## amorphous HfO₂ surface bearing 6.7 OH groups per nm², reaction O-H* + HfCp(NMe2)3 → O-Hf(C5H5)(NMe2)2* + HNMe2 (HfCp(NMe2)3 = (cyclopentadienyl)tris(dimethylamido)hafnium) at a full inhibitor layer of ethanethiol (bound by EtSH + OH* → C2H5S* + H2O; 3.3 per nm²), supercell area of 1.19 nm²
optB88-vdW//r2SCAN+rVV10 results
remark: not checked against measurements; a surface atom is drawn up, over an unknown barrier; one patch of a glass that a learned potential made
reaction energy to the adsorbed products, relative to the separated reactants: -1.37 eV
overall energy change of reaction from isolated reactants to isolated products: -1.11 eV

## the reaction Me-amd* → CH3NC(CH3)NCH2* + H* on Ru(0001), Me-amd: N,N'-dimethylacetamidinate
optB88-vdW//rev-vdW-DF2 results
remark: not checked against measurements
reaction energy E_rxn, non-interacting separate adsorbates: -0.33 eV

## CO₂* → CO* + O* step on an Mo(110) surface pre-dosed with 10.7 CO per nm², A = 1.12 nm²
RPBE//rev-vdW-DF2 results
remark: not checked against measurements
reaction energy E_rxn, non-interacting separate adsorbates: 0.34 eV

## amorphous SiO₂ surface bearing 4.1 OH groups per nm², reaction O-H* + HfCp2Cl2 → O-Hf(C5H5)Cl2* + CpH (HfCp2Cl2 = dichlorobis(cyclopentadienyl)hafnium), supercell area of 1.45 nm²
r2SCAN+rVV10 results
remark: not checked against measurements; includes a surface proton's move; one patch of a glass that a learned potential made; the slab has a lower form
reaction energy to the adsorbed products, relative to the separated reactants: -1.10 eV
overall energy change of reaction from isolated reactants to isolated products: -0.76 eV
energy cost of desorbing the volatile by-product: 0.34 eV

## Au(111) with 0.9 F per nm² on its terrace, etch step *AuF2 + *F → AuF3(g) (the Au is an adatom, and takes F from the terrace), 1.16 nm² cell
RPBE//r2SCAN+rVV10 results
remark: not checked against measurements
reaction energy including product desorption: 1.93 eV
surface reaction energy before product desorption: 0.36 eV
energy of the desorbed gaseous product relative to its adsorbed state: 1.57 eV

## CCHCH₂CCCHCHC* → CCH₂CHC* + CCHCHC* on Ir(111)
r2SCAN+rVV10//rev-vdW-DF2 results
remark: not checked against measurements
reaction energy E_rxn, non-interacting separate adsorbates: -0.23 eV

## MoOI₃_ads → MoI₃_ads + O_ads on silicon-terminated tetragonal MoSi₂(112)
RPBE//rev-vdW-DF2 results
remark: this method puts whole depositions too far uphill
reaction energy E_rxn, non-interacting separate adsorbates: -0.94 eV

## reaction Ru(CH3NC(CH3)NCH2)(Me-amd)* → Ru(Me-amd)* + CH3NC(CH3)NCH2* on Ru/Si-terminated CsCl-type RuSi(110), Me-amd: N,N'-dimethylacetamidinate
optB88-vdW//rev-vdW-DF2 results
remark: this method puts whole depositions too far uphill
reaction energy E_rxn, non-interacting separate adsorbates: 0.32 eV

## bare tungsten(110), reaction [C2H5O]* + Hf(MeCp)2Me(OMe) → Me* + [C2H5O]Hf(MeCp)2(OMe) (Hf(MeCp)2Me(OMe) = methoxo(methyl)bis(methylcyclopentadienyl)hafnium) at a full inhibitor layer of ethanol (bound by EtOH → C2H5O* + ½ H2; 6.7 per nm²), less one molecule per cell,, supercell area of 1.48 nm²
r2SCAN+rVV10 results
remark: not checked against measurements; the reference layer relaxed to a lower form
reaction energy to the adsorbed products, relative to the separated reactants: -0.77 eV
overall energy change of reaction from isolated reactants to isolated products: -0.31 eV

## reaction CH* → C* + H* on Ni-terminated δ-Ni2Si(100) (axes b < a < c)
RPBE//rev-vdW-DF2 results
remark: not checked against measurements
reaction energy E_rxn, non-interacting separate adsorbates: 0.64 eV

## reaction of surface-bound Mo(NH₂)F with one hydrogen adatom that leaves Mo(NH₂) and HF adsorbed on the Mo/N-terminated (001) face of beta-phase Mo₂N
RPBE//rev-vdW-DF2 results
remark: this method puts whole depositions too far uphill
reaction energy E_rxn, non-interacting separate adsorbates: 2.14 eV

## elementary step *CH₃O → *HCHO + *H over Sc/Si-terminated ScSi(010) (lattice parameters ordered c < a < b)
r2SCAN+rVV10//rev-vdW-DF2 results
remark: not checked against measurements
reaction energy E_rxn, non-interacting separate adsorbates: 0.52 eV

## the reaction Al(N(CH3)2)I2* → Al(N(CH3)2)I* + I* on Al-terminated γ-TiAl(110)
r2SCAN+rVV10//rev-vdW-DF2 results
remark: this method puts whole depositions too far uphill; the slab's lower magnetic state isn't used
reaction energy E_rxn, non-interacting separate adsorbates: 0.00 eV

## splitting of an adsorbed CN species into atomic C and atomic N, both adsorbed on Co(0001)
rev-vdW-DF2 results
remark: not checked against measurements
reaction energy E_rxn, non-interacting separate adsorbates: 0.22 eV

## bare copper(111), reaction Hf(NO3)4 → HfN4O12* (with its ring open) at a full inhibitor layer of butanethiol (bound by BuSH → C4H9S* + ½ H2; 6.1 per nm²), less one molecule per cell,, supercell area of 1.48 nm²
optB88-vdW//r2SCAN+rVV10 results
remark: not checked against measurements; the inhibitors move aside, over an unknown barrier
reaction energy to the adsorbed products, relative to the separated reactants: -0.83 eV

## Al₂O₃ (amorphous), reaction Al-O + HCl → Al-Cl + H-O of one molecule with one Al-O bond, local geometry of one site picked for a low-energy final state: 1.76 Å bond from the attacked Al (4 O ligands) to the leaving O (bound to 3 Al, angles to the bond 97° and 128°)
rev-vdW-DF2 on r2SCAN+rVV10 geometries results
remark: the same calculation in r2SCAN+rVV10 missed its lab check on reaction energies; a learned potential made the glass; other bonds change too; the search is unsure in glasses with a metal; the molecule splits at another bond first; the attacked bond doesn't fully break
energy of reaction from the separated gas molecule and glass, negative when energetically favored: -0.31 eV

## cyclo[CH₂CH₂CH₂CH₂CH₂]* → cyclo[CH₂CH₂CH₂CH₂CH]* + H* on θ-CuAl₂(001) with Al termination
r2SCAN+rVV10//rev-vdW-DF2 results
remark: not checked against measurements
reaction energy E_rxn, non-interacting separate adsorbates: 0.35 eV

## Al(C₂H₅)F(ads) → Al(C₂H₅)(ads) + F(ads) on NiAl(110) with mixed Al/Ni termination
r2SCAN+rVV10//rev-vdW-DF2 results
remark: this method puts whole depositions too far uphill
reaction energy E_rxn, non-interacting separate adsorbates: 0.90 eV

## amorphous Ta₂O₅ surface bearing 4.7 OH groups per nm², reaction [C2H5O]* + MoCl5 → Cl* + [C2H5O]MoCl4 at a full inhibitor layer of ethanol (bound by EtOH + OH* → C2H5O* + H2O; 4.7 per nm²), supercell area of 1.27 nm²
r2SCAN+rVV10 results
remark: not checked against measurements; one patch of a glass that a learned potential made; the slab has a lower form
overall energy change of reaction from isolated reactants to isolated products: -0.15 eV

## breakup of surface-bound TiF₃ into surface-bound TiF₂ and F fragments on (021)-oriented, Si-terminated C49 TiSi₂ (crystal axes chosen so that a < c < b)
RPBE//rev-vdW-DF2 results
remark: this method puts whole depositions too far uphill; the surface itself rearranges
reaction energy E_rxn, non-interacting separate adsorbates: 0.12 eV

## unpassivated clean InP(110) surface, reaction As (adatom) + P (top layer) → As (top layer) + P (adatom) (an adatom's exchange into the top layer), surface supercell of 1.47 nm²
HSE06-D3(BJ)//r2SCAN+rVV10 results
remark: not checked against measurements
energy change of the reaction: 0.33 eV
E_rxn to the product, at the best site located: -0.02 eV

## bare a-InGaZnO₄, reaction HfCl3* → HfCl2* + Cl* (further dissociation; following HfCl4 → HfCl3* + Cl*; the grafted Hf is bonded to three O of the surface), simulation cell of area 1.16 nm²
r2SCAN+rVV10 results
remark: not checked against measurements; one patch of a glass that a learned potential made
reaction energy (to the product, at the best site found): -0.26 eV

## reaction Ti(CH3CH(CH3)O)4* + H* → Ti(CH3CH(CH3)O)3* + CH3CH(CH3)OH* on Al-terminated Al3Ti(110)
r2SCAN+rVV10//rev-vdW-DF2 results
remark: this method puts whole depositions too far uphill
reaction energy E_rxn, non-interacting separate adsorbates: 1.07 eV

## CNH(ads) → CN(ads) + H(ads) on TiN(100) with mixed N/Ti termination
optB88-vdW//rev-vdW-DF2 results
remark: not checked against measurements
reaction energy E_rxn, non-interacting separate adsorbates: -0.43 eV

## bare WC(0001), ending in W, reaction Hf(NMe2)4 → Hf(NMe2)3* + NMe2* (Hf(NMe2)4 = tetrakis(dimethylamido)hafnium), supercell area of 0.88 nm²
RPBE//r2SCAN+rVV10 results
remark: not checked against measurements
reaction energy to the adsorbed products, relative to the separated reactants: 0.54 eV

## SiCl₂I₂* → SiCl₂I* + I* on the Si-terminated NbSi₂(101̄2) surface
r2SCAN+rVV10//rev-vdW-DF2 results
remark: not checked against measurements
reaction energy E_rxn, non-interacting separate adsorbates: -1.63 eV

## HfSiO₄ (amorphous), reaction Hf-O + HCl → Hf-Cl + H-O of one molecule with one Hf-O bond, minimum over the sampled bonds of this type
rev-vdW-DF2 on r2SCAN+rVV10 geometries results
remark: the same calculation in r2SCAN+rVV10 missed its lab check on reaction energies; a learned potential made the glass; the search is unsure in glasses with a metal; the attacked bond doesn't fully break
energy of reaction from the separated gas molecule and glass, negative when energetically favored: -1.14 eV

## Si(001)-(2×1) with no spectator adsorbates around the reaction site, reaction SnH2* → SnH* + H* (decomposition of an adsorbed fragment; the group's H moves to a surface Si atom that is two bonds from its site) bridging the two atoms of one dimer (Si and Si), surface supercell of 2.36 nm²
rev-vdW-DF2//r2SCAN+rVV10 results
remark: not checked against measurements; the path was followed in a higher electronic state
energy change of the reaction: -0.63 eV

## elementary step CHCHCCHC* + O* → CCHCCHC* + OH* on Rh(111)
r2SCAN+rVV10//rev-vdW-DF2 results
remark: not checked against measurements; the slab's lower magnetic state isn't used
reaction energy E_rxn, non-interacting separate adsorbates: 0.55 eV

## Al(C₂H₅)₃* + RhCl(CO)₂* → Al(C₂H₅)₃Cl* + Rh(CO)₂* on RhAl(110) (Al/Rh termination)
rev-vdW-DF2 results
remark: this method puts whole depositions too far uphill
reaction energy E_rxn, non-interacting separate adsorbates: -0.12 eV

## MgSiO₃ (amorphous), reaction Mg-O + HF → Mg-F + H-O of one molecule with one Mg-O bond, at a representative 2.35 Å Mg–O bond, with the attacked Mg coordinated by 6 O, and the leaving O by 1 Si and 3 Mg at 79°, 113° and 126° to that bond
PBE0-D3(BJ) on r2SCAN+rVV10 geometries results
remark: the same calculation in r2SCAN+rVV10 missed its lab check on reaction energies; a learned potential made the glass; other bonds change too; the search is unsure in glasses with a metal; the molecule falls apart with no barrier
energy of reaction from the separated gas molecule and glass, negative when energetically favored: -0.52 eV